Calculated properties

| Compound | Space group | System | Theory | Result |
|---|---|---|---|---|
| CsCl-type BeNi | - | (110)-oriented surface, 9.1 Å film | PBEsol | work function 5.2 eV |
| norsethite BaMgC2O6 | No. 166 | (11-20)-oriented surface, 7.5 Å film | PBEsol | electron affinity 2.7 eV |